First-principles data

Calculations on CuAgGeS3 (Cm) (-0.75% biaxial strain in the (001) plane) with HSE yield a calculated E_gap of 0.7 eV. With HSE, we obtain for trigonal AuPd2CuSn2 (P3m1) (under uniaxial strain of -0.5% in the [1-100] direction) a calculated E_gap of 0.0 eV. With HSE, we obtain for TaNb3Co4P4 (Pm) (at 9 GPa) a calculated E_gap of 0.0 eV. Calculations on tetragonal PtCo3Ag3Cu (P-4m2) with OFR2 yield a calculated E_gap of 0.0 eV.